Simulation summary

Calculations on rhombohedral MgBaSe2 in R-3m with PBE yield a static dielectric constant ε0 of 18.
Calculations on greenockite (cadmium sulfide) (-2.4% isotropic strain within the (11-20) plane) with PBEsol (remark: doubtful) yield a static dielectric constant ε0 of 9. Experimentally, unstrained CdS (P63mc) has a static permittivity of 8.7 (300 K).
With PBE, we obtain for Ga2AlPAs2 in Imm2 (remark: doubtful) a static dielectric constant ε0 of 14.
With r2SCAN+D3(BJ), we obtain for cubic CuLiS in F-43m a static dielectric constant ε0 of 10.
Calculations on trigonal HfIn2MgO6 in P-3m1 (ε_[11-20] = +1.5%, uniaxial) with r2SCAN yield a static dielectric constant ε0 of 19.
With PBEsol, we obtain for anatase titanium dioxide (anatase-type starting geometry) a static dielectric constant ε0 of 48. When TiO2 (I41/amd) is measured, the static permittivity is 31 (anatase, 298 K, at 1 MHz).
Calculations on InAl2PAs2 in Imm2 (-2.4% biaxial strain in the (010) plane) with PBE yield a static dielectric constant ε0 of 12.
With PBE, we obtain for trigonal Zn2MgS2Se in P3m1 a static dielectric constant ε0 of 9.
Calculations on rhombohedral ZrSiC2 in R3m (ε_[0001] = +0.75%, uniaxial) with PBEsol (remark: doubtful) yield a static dielectric constant ε0 of 21.
Calculations on cubic cesium bromide in Fm-3m (lattice fixed to that of CsCl) with PBEsol yield a static dielectric constant ε0 of 5. Experimentally, unstrained CsBr (Pm-3m) has a static permittivity of 6.51 (298 K, at 1 MHz).
Calculations on monoclinic Al2InScN4 in P2/m with PBEsol yield a static dielectric constant ε0 of 32.
Calculations on PbSbAsO6 in P312 (+2% biaxial strain in the (0001) plane, other dimensions held) with PBE yield a static dielectric constant ε0 of 23.
Calculations on α-V2O5 in Pmmn (at 1 GPa) with r2SCAN+D3(BJ)-ATM yield a static dielectric constant ε0 of 18. In the lab, V2O5 (Pmmn) at ambient pressure shows a static permittivity of 14.
With LDA, we obtain for tetragonal CaFCl in P4/nmm (-1.5% isotropic strain within the (001) plane) a static dielectric constant ε0 of 9.
Calculations on tetragonal Al3As2Sb in I-4m2 (+1% isotropic strain within the (001) plane) with r2SCAN yield a static dielectric constant ε0 of 11.
Calculations on Li3OCl in Pm-3m with LDA yield a static dielectric constant ε0 of 15.
With PBEsol, we obtain for InGaAl2P4 in Pmm2 a static dielectric constant ε0 of 12.
Calculations on trigonal GaYN2 in P3m1 with PBE (remark: doubtful) yield a static dielectric constant ε0 of 15.
With PBE, we obtain for monoclinic MgNaBO3 in C2/c (under uniaxial strain of +1% in the [100] direction, other dimensions fixed) a static dielectric constant ε0 of 9.
Calculations on tetragonal SnSiC2 in P-4m2 (+0.5% isotropic strain within the (100) plane) with PBEsol yield a static dielectric constant ε0 of 12.
Calculations on rhombohedral AlBiS3 in R3c (at a pressure of 1.5 GPa) with PBEsol yield a static dielectric constant ε0 of 30.
With PBEsol, we obtain for trigonal GeSi7C8 in P3m1 a static dielectric constant ε0 of 11.
Calculations on trigonal SnSi3C4 in P3m1 with PBE yield a static dielectric constant ε0 of 11.
With PBEsol, we obtain for ilmenite-type MgSnO3 in R-3 a static dielectric constant ε0 of 10. Experimentally, MgSnO3 (phase not stated) has a static permittivity of 33 (ceramic, 293 K, at 1 MHz).
With r2SCAN, we obtain for rhombohedral sodium bismuth titanate in R3 (ε_[0001] = -0.8%, uniaxial) a static dielectric constant ε0 of 83. Experiment gives unstrained Bi0.5Na0.5TiO3 (alloy, perovskite, rhombohedral, R3c) a static permittivity of 705 (ceramic, 298 K, at 100 kHz, 95% dense, LCR meter).
Calculations on monoclinic TiSi3O8 in C2/m with r2SCAN yield a static dielectric constant ε0 of 23.
With r2SCAN, we obtain for trigonal AlGa5N6 in P3m1 a static dielectric constant ε0 of 10.
Calculations on tetragonal hafnium oxide in P42/nmc (ε_[001] = -0.5%, uniaxial) with PBE yield a static dielectric constant ε0 of 184. Experimentally, unstrained HfO2 (phase not stated) has a static permittivity of 25 (298 K).
Calculations on orthorhombic niobium pentoxide in Pbam with PBEsol yield a static dielectric constant ε0 of 19. Experimentally, Nb2O5 (amorphous) has a static permittivity of 41.4 (ac value).
With PBEsol, we obtain for β-gallium nitride (lattice fixed to that of AlN) a static dielectric constant ε0 of 9. Experiment gives unstrained GaN (zincblende, F-43m) a static permittivity of 9.3.
Calculations on rhombohedral CdK2Se2O6 in R-3m (+1% isotropic strain within the (0001) plane) with PBE yield a static dielectric constant ε0 of 12.
Calculations on cubic cesium hexafluorogermanate in Fm-3m with PBEsol yield a static dielectric constant ε0 of 6.